First-principles data

[r2SCAN] oxygen vacancy (V_O) close to the interface between amorphous SiO2 and amorphous InGaZnO4 (model 2), 2.3 Å into the amorphous InGaZnO4 from interface 1, total charge 0, reaction: the O vacancy + H2 → 2 H on its cations (remark: one path at one site in one model; only H's modes are counted; not checked against measurements): ΔE_ZPE‡ (forward, H) = -0.077 eV, ΔE_ZPE‡ (forward, D) = -0.055 eV, zero-point correction to the reverse barrier with hydrogen = -0.053 eV, zero-point energy correction to the reverse barrier for deuterium = -0.037 eV, ΔZPE of reaction for H = -0.025 eV, ZPE correction to the reaction energy (D) = -0.018 eV
[r2SCAN with HSE06 band edges] sinoite (Si2ON2), point defect Pd_i (remark: a lower state may be missing; less sure for a partly filled d or f shell; the host's gap may be too narrow): (1+/0) level relative to the valence band maximum = 2.55 eV, donor ionization energy (1+/0) = 4.07 eV, (0/2−) level relative to the valence band maximum = 5.27 eV, (0/2−) level's depth below the conduction band minimum = 1.35 eV
[r2SCAN+rVV10] bare NiSi(010), in the setting Pnma, whose b is the shortest axis, C atom (bonded to 3 H and C; one of 3 alike) of intact adsorbed GaEt3, coverage 0.89 per nm² (remark: the thin slab distorts; the surface is metastable, as it has a lower form; partly dissociated, with a bond stretched by over 18%; at best metastable, as a reacted form is lower): shortest C-H bond distance = 1.09 Å, longest C–H bond = 1.10 Å, bond length d(C-C) = 1.52 Å, vertical offset Δz from the highest non-H atom of the pre-adsorption surface = 3.0 Å
[r2SCAN+rVV10] Hf0.5Zr0.5O2 in the tetragonal P42/nmc structure with Zn replacing 6.25% of the cations, charge-balanced by vacancies on 3.12% of the O sites, zero pressure, one Hf15Zr15Zn2O62 SQS: mean Bader net atomic charge on zinc = 1.38 e, mean Bader net atomic charge on hafnium = 2.73 e, mean Bader net atomic charge on zirconium = 2.69 e, mean Bader net atomic charge on oxygen = -1.36 e
[HSE06-D3(BJ)//r2SCAN+rVV10] ZrF4(s) [C2/c], etch reaction ZrF4(s) + 2 HCl(g) → ZrF2Cl2(g) + 2 HF(g) (remark: only r2SCAN+rVV10 has a lab check's verdict): overall reaction energy per atom removed = 2.58 eV
[DD-PBE0 on HSE06 geometries] monoclinic Ga2O3, point defect O_i, charge +1, spin 1/2, about C1 symmetry, nucleus: Ga with 6 O at 1.92 to 2.06 Å, 2.94 Å from the atom with the most spin: C_Q(⁶⁹Ga) = -11.7 MHz, net unpaired spin inside the atomic Voronoi polyhedron = -0.002 electrons
[HSE06 on r2SCAN geometries] Si [Fd-3m], interstitial Cr at the Frank partial of interstitial type, Burgers vector 1/3⟨111⟩, line along ⟨110⟩, fault plane (111), core structure: 5/7 ring, with every atom fourfold, one defect per 15.4 Å of line (remark: the same calculation in r2SCAN missed its lab check): defect–dislocation interaction energy, attraction counted as positive, Fermi energy 0.19 eV above the valence band edge = 0.49 eV, defect–dislocation interaction energy, attraction counted as positive, Fermi energy 0.8 eV above the valence band edge = 0.71 eV
[RPBE] LuSi [Cmcm], Si on Lu's site paired with one Lu vacancy (remark: the same calculation in r2SCAN missed its lab check on diffusion in compounds; its lowest form is 2 × Lu vacancy plus Si interstitial; a lower path may exist): migration barrier along the b axis relative to the lowest metastable state on the path = 1.75 eV, saddle-point energy relative to the unreconstructed defect, along b = 1.81 eV, migration barrier along c = 1.50 eV, defect formation energy plus migration barrier along the c axis, stoichiometric crystal at 300 °C = 5.67 eV, c-direction migration barrier E_m (reference: lowest metastable intermediate on the path) = 1.44 eV, E_TS for migration along [001], with the unreconstructed defect as the energy zero = 1.50 eV
[r2SCAN] amorphous InGaZnO4, Zn atom (bonded to 4 O; 3.97 Å from the defect) at an O vacancy holding two H (charge +2; as one H on metal and a hydroxyl; the missing O was bonded to 1 In, 1 Ga and 1 Zn; nearest metals Zn at 1.9 Å, Ga at 2.0 Å, In at 2.5 Å, Ga at 2.7 Å and Ga at 3.1 Å) (remark: not checked against measurements; a learned potential made the glass; without the cell's charged background, about 0.2 eV higher per unit of positive charge; with the core hole its sign may differ): initial-state chemical shift of the Zn 1s binding energy from its mean in the defect-free film = 0.07 eV, initial-state ΔBE(Zn 1s) vs. the same atom without the defect = 0.06 eV
[PBE0-D3(BJ)] the gas-phase reaction Zr(NH2)(NMe2)3 → Zr(NH2)(NMe2)2 + NMe2: Zr-N bond length to the leaving ligand in the reactant = 2.050 Å, overall Wiberg-Mayer bond order between the leaving ligand and the rest of the complex = 0.96, compliance-based force constant of the bond that breaks = 282 N/m, q_Bader(leaving ligand) in the reactant = -0.59 e, bond snapping energy (electronic, unrelaxed fragments) = 386 kJ/mol
[r2SCAN+rVV10] bare (110) face of tungsten, reaction HfCl4 → HfCl3* + Cl* at a full inhibitor layer of iodoethane (bound by EtI → C2H4* + I* + ½ H2; 2.7 per nm²), less one molecule per cell,, slab cell with a surface area of 1.48 nm² (remark: not checked against measurements; the inhibitors move aside, over an unknown barrier; the reference layer relaxed to a lower form): ΔE_r for forming the adsorbed products from the non-interacting reactants = -2.27 eV
[ωB97M(2)//PBE0-D3(BJ)] gas-phase reaction Ca(dmae)2 → Ca(dmae) + dmae, dmae: 2-dimethylaminoethoxo (remark: not checked against measurements): bond dissociation energy at 298 K (as an enthalpy) = 452.3 kJ/mol
[r2SCAN with HSE06 band edges] tetragonal BaTiO3, point defect Mo_i (remark: the perfect host is probably unstable at 0 K; a lower state may be missing; less sure for a partly filled d or f shell; an unsure finite-size correction; the host's gap is unsure): (6+/5+) level relative to the valence band maximum = 1.59 eV, (6+/5+) level's depth below the conduction band minimum = 1.72 eV
[r2SCAN-D4//ωB97X-D3(BJ)] gas-phase DEA pathway from Si(GeH3)Cl3 to the fragment anion GeH3⁻ and its neutral counterpart SiCl3 (remark: not checked against measurements): thermochemical threshold at 0 K = 1.37 eV
[r2SCAN+rVV10] one Mo atom on suspended single-layer 1T-HfS2 with a closest-spaced pair of V_S, one per face (remark: this method missed its lab check; may not be converged): −ΔE_ads at the most stable site, relative to the free atom = 4.04 eV, E_TS − E_free atom for penetration through the sheet = -2.47 eV, relative energy of the deepest site (zero: Mo atom in its bulk) = 1.95 eV, saddle-point energy for Mo permeation through the sheet, relative to bulk Mo = 3.52 eV, energy of the lowest-energy site referenced to the adatom on the pristine sheet = -0.98 eV, transition-state energy for passing through the sheet, relative to an adatom on the pristine sheet = 0.59 eV
[HSE06] interstitial H near the interface of amorphous HfO2 on amorphous InGaZnO4, 1.3 Å into the amorphous HfO2 from interface 1, bonded to 1 O at charge +1, bonded to 2 Hf at charge -1 (remark: one site in one model): net spin magnetic moment in charge state +1 = 0.00 μ_B, shortest bond length of the H atom, to O, charge state +1 = 0.975 Å, intrinsic atomic orbital (IAO) partial charge of H in charge state +1 = 0.38 e